* an O vacancy with added NH near the interface of amorphous HfO2 on amorphous In2O3, 6.5 Å into the amorphous In2O3 from interface 1: DFT (r2SCAN) (remark: one site in one model; the glass itself may hold the carrier; the passivant doesn't stay bonded at the defect; the same calculation in HSE06 missed its lab check) (+2/0) charge transition level above the a-In<sub>2</sub>O<sub>3</sub> VBM 0.58 eV